Simulation summary

According to ωB97M-V//r2SCAN+rVV10, tricarbonyl(trimethylenemethane)ruthenium adsorbed on a full inhibitor layer of (dimethylamino)trimethylsilane (bound by SiMe3(NMe2) → SiC3H9* + C2H6N*; 0.7 per nm²) on dried non-crystalline SiO2 featuring exposed, strained Si sites and free OH groups at an areal density of 1.4 nm⁻² (A = 1.45 nm² per cell) (remark: not checked against measurements; one patch of a glass that a learned potential made; the slab has a lower form) has an E_ads of the molecule (negative = bound) of -0.80 eV. At the transition-state theory on r2SCAN+rVV10 level, the reaction MoCl5 → MoCl4* + Cl* at a full inhibitor layer of acetylacetone (enol) (bound by Hacac + OH* → C5H7O2* + H2O; 2.5 per nm²), less one molecule per cell, on Ru(0001) surface covered by disordered RuO2 with 3.8 OH/nm² (Ru native-oxide model) (1.57 nm² periodic slab, gas held at 10 Pa) (remark: not checked against measurements; one patch of a glass that a learned potential made; with estimated vibrations) shows an Arrhenius E_a of the reaction from the adsorbed state at 400 °C of 0.80 eV, a log10 of the prefactor of the reaction from the adsorbed state in s⁻¹ at 400 °C of 13.2, a log10 k_fwd (k_fwd in s⁻¹, adsorbed reactant) at 400 °C of 7.2 and a log₁₀ of the forward reaction rate per surface site (s⁻¹) at 400 °C, back reaction ignored of 4.1.